According to MACE-MPA-0 (machine-learned potential), Ag1 Au1 Mg6 (space group I4/mmm) (remark: doubtful) has an E − E(P4/mmm order, 33% unlike pairs) of 3.727 meV per atom.

According to DFT (PBEsol), Hf2 Rh1 V1 (space group I4_1/amd) (remark: doubtful) has an E − E(P4/mmm order, 33% unlike pairs) of 6.278 meV per atom.

At the PET-OMat-S (machine-learned potential) level, Ba2 Fe1 Nb1 O6 (space group P4/mmm) (P4/mmm order with 67% unlike pairs) shows an E − E(P4/mmm order, 33% unlike pairs) of -12.51 meV per atom.

At the MACE-MPA-0 (machine-learned potential) level, BaSrHf2O6 (space group Fm-3m) shows an E − E(P4/mmm order, 33% unlike pairs) of 3.259 meV per atom.